- MgGa₂Hf₂Se₈ in P3̄m1: r2SCAN+rVV10 shear modulus 20 GPa, Young's modulus 51 GPa
- Mg3HgSe3S in R3m: G₀W₀@r2SCAN (with r2SCAN's spin-orbit coupling added) theoretical least direct gap by G0W0 with spin-orbit coupling 2.93 eV, theoretical excess of the least direct gap over the band gap by G0W0 with spin-orbit coupling 0.00 eV
- PdAg₇ in Fm3̄m: DFT (r2SCAN) bulk modulus 113 GPa
- Fe₄CoGa₂ in R3̄m: DFT (r2SCAN) volume 12.1 Å³/atom
- Ba₄As₂Se in I4̄2d: DFT (r2SCAN) volume 35.5 Å³/atom
- ordered RhGa₀.₅Al₀.₅ in Fm3̄m, neutral gallium vacancy defect (VGa), gallium chemical potential at its upper limit: DFT (r2SCAN) formation energy 1.14 eV
- W₂MoSn(001) surface in P4/nmm: DFT (r2SCAN) work function 4.42 eV
- PtSi in I4/mmm: DFT (r2SCAN) bulk modulus 134 GPa
- Th₅InAs₄ in Cmcm: DFT (r2SCAN) bulk modulus 98 GPa
- Ta₁₄Nb₄W₆GeS₃ in P4mm: DFT (r2SCAN) volume 17.2 Å³/atom
- GaAsO3 in P6322: hybrid DFT (HSE06) theoretical band gap 4.93 eV
- TaWReC₂N in Amm2: DFT (r2SCAN) volume 10.4 Å³/atom